DFT results

crystal, symmetry, method, result
LiMg2HgF8, Cmmm, r2SCAN, electron mass (along a) 6.6 m_e; electron mass (along c) 9.1 m_e
KGd2CuS4, Cmcm, r2SCAN, electron mass (along a) 0.38 m_e; electron mass (along b) 1.1 m_e; electron mass (along c) 3.5 m_e
La2CrTaN5, P21, r2SCAN, electron mass (at 4° from a) 0.57 m_e; electron mass (along b) 1.1 m_e; electron mass (at 4° from the normal to the ab plane) 1.3 m_e
BaCuInSe3, Cmcm, r2SCAN+rVV10, electron mass (along b) 0.13 m_e; electron mass (along a) 0.15 m_e; electron mass (along c) 0.21 m_e
CuFe2Rh3S8, R3m, r2SCAN, electron mass (in the ab plane) 2.5 m_e; electron mass (along c) 1.5 m_e
Cs2SrEuBi2, P-4m2, r2SCAN+rVV10, electron mass (in the ab plane) 0.23 m_e; electron mass (along c) 0.30 m_e
tin(II) phosphate, P21/c, r2SCAN, electron mass (at 4° from [10−1]) 0.92 m_e; electron mass (along b) 1.1 m_e; electron mass (at 19° from [101]) 1.3 m_e
Li3Np2PuSe6, C2/m, r2SCAN, electron mass (normal to the bc plane) 3.9 m_e; electron mass (along c) 10 m_e; electron mass (along b) 18 m_e
K2Cr2GeSe6, C2/m, r2SCAN+rVV10, electron mass (along a) 0.90 m_e; electron mass (along b) 1.3 m_e; electron mass (normal to the ab plane) 13 m_e
Na2Sc2TcO6, C2/m, r2SCAN, electron mass (along a) 2.7 m_e; electron mass (along b) 3.6 m_e
C4H6S3, P21/c, r2SCAN+rVV10, electron mass (along a) 1.6 m_e; electron mass (along b) 4.9 m_e
Ba3La2UN6, C2/m, r2SCAN, electron mass (at 7° from the normal to the bc plane) 0.56 m_e; electron mass (at 7° from c) 0.75 m_e; electron mass (along b) 0.90 m_e